DFT results

1T-VS2 in P-3m1, Ag substituting for V, 1 in 9
functional: PBEsol+SOC
electronic DOS in a window of about ±0.4 eV centered on the Fermi energy: 0.697 states/eV per atom
net spin magnetisation per cell: 4.137 μB
largest on-site spin moment: 0.687 μB
highest atom-resolved orbital moment mL in absolute value: 0.006 μB

Heusler Co2GaTa(110) surface, 8.3 Å slab
functional: MS-B86bl
remark: doubtful: it includes the strain energy of another functional's geometry
surface energy γ: 2.5 J/m2

AgBa4MgSn4 in Cm, monoclinic
functional: PET-OMat-S (machine-learned potential)
modulus of rigidity (Hill average): 17.78 GPa
E_Hill: 44.52 GPa
frequency of the highest optical mode at Γ in the computed cell: 219.0 cm-1
mixing energy relative to Ba2AgSn2 and Ba2MgSn2 in the C2/m structure: 2.755 meV per atom
VRH Poisson's ratio: 0.252
longitudinal sound velocity vl (polycrystalline): 3.136 km s⁻¹

Ag3Pd5 in Fmmm, orthorhombic
functional: PBEsol+DMFT
calculated band gap: 0.0 eV

ordered In0.2Ga0.4Al0.4P in Cm, monoclinic
functional: GGA-PBEsol
longitudinal sound velocity vl (polycrystalline): 6.245 km s⁻¹
isotropic aggregate VS: 3.519 km s⁻¹
Debye characteristic temperature from elastic data: 421.1 K

HgMnSe2(11-20) surface in R-3m, rhombohedral, 5.0 Å slab
functional: r2SCAN meta-GGA
average nearest-neighbor distance ⟨dNN⟩: 2.640 Å
film thickness measured between the outermost atomic centers: 3.852 Å
minimum atomic pair distance r_min: 2.368 Å

CrFe5Pd2 in I4/mmm, tetragonal
functional: r2SCAN meta-GGA
remark: doubtful
magnetization M: 1.2 μ_B/atom

GaGeN2Ti4(11-20) surface in P-6m2, hexagonal, 6.0 Å slab
functional: r2SCAN meta-GGA
surface energy γ: 2.1 J/m2